Simulation summary

[DFT (r2SCAN)] NiZn₁₃ (space group C2/m), (110) face, film thickness 12.0 Å: average nearest-neighbor distance = 2.534 Å, film thickness (nucleus to nucleus) = 10.96 Å, minimum nearest-neighbour distance = 2.497 Å
[DFT (r2SCAN)] Ta₃Mo₅ (space group Im3̄m): calculated energy gap = 0.0 eV
[DFT (PBEsol)] MgCd₂SSe₂ (space group P3m1), (112̄0) face, film thickness 7.8 Å: E_vac − E_VBM = 5.7 eV
[hybrid DFT (HSE06)] Ac₄CuAg₃O₄SeS₃ (space group Cm): calculated energy gap = 2.2 eV
[r²SCAN+SOC] BaIr₂BAs (space group I4mm), (100) face, film thickness 11.9 Å: mean density of states in a window of roughly ±0.2 eV centred on EF = 0.365 states/eV per atom
[PET-OMAD-S (machine-learned potential)] CaCu2Al (space group P63/mmc), (10-10) surface, 7.3 Å film: surface energy per unit area = 1.3 J m⁻²
[hybrid DFT (HSE06)] Cs₂GeBr₆ (space group Fm3̄m), (110) face, film thickness 7.5 Å: E_vac − E_VBM = 7.2 eV
[DFT (PBEsol)] MoN (space group P3m1), point defect Zr_Mo, 1-in-18 replacement: mean density of states in a window of roughly ±0.4 eV centred on EF = 0.523 states/eV per atom
[DFT (r2SCAN)] InGa₂As₃ (space group P31m), point defect S_As (next to 4 Ga), 1-in-18 replacement (remark: doubtful: the k-mesh, or the interpolation on it, may be too coarse): doped-site bond distance d_avg, averaged over the 4 nearest neighbours = 2.531 Å, change in average atomic volume = 0.712 %
[MEAM (force field)] Fe7Co2 (space group P-3m1): atomic volume = 12 A^3/atom
[r²SCAN-L] ordered GaSe₀.₇₅S₀.₂₅ (space group C2/m), nanosheet, layer count 2: E_vac − E_VBM = 5.7 eV
[hybrid DFT (HSE06)] Mg₂C₃ (space group C2/m), point defect Pb_Mg, x_Pb = 12.5%: calculated width of the largest electronic gap close to EF = 1.575 eV, calculated energy of the lowest unoccupied state relative to the highest occupied state = 1.575 eV
[r²SCAN+D4] Hg10SSeTe8 (space group P1), Bi substituting for Te (site 7 of 8), 1 in 16 (remark: doubtful: the moment doesn't fit the electron count, so bands are partly filled on this k-mesh): net spin magnetisation per cell = 0.556 μB, maximum local spin moment = 0.123 μB
[BEEF-vdW] Zr6ZnSb2 (space group P-62m), (10-10) surface, 19.8 Å film: work function φ = 3.8 eV
[DFT (PBEsol)] V₂MoRu₃ (space group P4/mmm): c33 = 368.5 GPa, c44 = 107.0 GPa, Voigt-Reuss-Hill Poisson ratio ν_VRH = 0.348, speed of sound (longitudinal, polycrystalline) = 6.313 km/s, polycrystalline transverse sound velocity = 3.045 km/s, θD from the mean sound velocity = 427.0 K
[PBEsol+DMFT] BaCoO₂ (space group P3₁21): largest long-lived d-shell local moment in the paramagnetic state = 2.837 μB, instantaneous d-shell moment (maximum over sites) = 2.869 μB